Simulation summary

We ran DFT-r2SCAN on YAgO2 [R-3m] and found that its atomic volume is 16 Å³ per atom.
We ran DFT-r2SCAN on MoSBr [F-43m] (remark: without LO-TO splitting) and found that its highest optical phonon frequency at Γ is 466 1/cm.
We ran DFT-HSE06 on Li2CdSiO4 [Pmn21] and found that its calculated smallest direct gap is 4.91 eV.
Experimentally, SeO2 (P42/mbc) has a formation enthalpy of -230 kJ/mol (298 K). When SeO2 [Pnma] is calculated with r2SCAN+rVV10, the formation energy from the elements is -0.7 eV/atom.